Within DFT-r2SCAN, a neutral Al vacancy defect (v_Al) (next to 6 Al and 6 Ti) in Al2TaTi3N2 (P3m1) (pure-element reservoirs, 32-atom supercell) is found to have a formation enthalpy of 3.42 eV.